We ran DFT-HSE06 on the As(Ga)–As(Ga) pair in GaAs (gallium monoarsenide) and found that its binding energy (positive if they attract) (Fermi level at the valence band's top) is -0.88 eV and its binding energy (positive if they attract) (Fermi level at mid-gap) is 0.06 eV.
When the (10-11) face of Sr3NiPtO6 (strontium nickel platinum oxide) (R-3c, rhombohedral) (terminated by O over SrNi, from the bulk band edges) is calculated with r2SCAN+U, the electron affinity is 1.36 eV.
We ran r2SCAN+rVV10 with HSE06 band edges on the V(H) defect in C9H5N3 (P21/c, monoclinic) (4e site (0.16, 0.6, 0.57), in equilibrium with the decomposition products of the host) and found that its formation energy with Fermi level in mid gap is 1.66 eV.
When CuSrSF (P4/nmm, tetragonal) is calculated with DFT-r2SCAN, the energy above hull is 0.0 meV/atom, the cohesive energy is 4.69 eV/atom and the density is 5.01 g/cm³.
When the (100) surface of La2Pd4InGa3 (P-4m2) (ending in LaPd2InGa over LaPd2Ga2) is calculated with DFT-r2SCAN, the work function is 3.96 eV.
When the (10-10) face of Zr9Mo4B (zirconium molybdenum boride) (P63/mmc, hexagonal) (terminated by 2 Zr over 2 Zr) is calculated with DFT-r2SCAN, the work function is 3.29 eV.
When Mg vacancy in Mg4TeSe2S (P-4m2) (site 2g at 0 0.5 0.15, in the growth that favours it most) is calculated with r2SCAN+rVV10 with HSE06 band edges, the formation energy with Fermi level in mid gap is 1.28 eV.
When the Ga(i) defect in BaGa4O7 (barium gallium oxide) (Pmn21, orthorhombic) (at the allowed chemical potentials that minimize its formation energy) is calculated with r2SCAN with HSE06 band edges (remark: further charges may be stable), the formation energy with Fermi level in mid gap is 0.13 eV.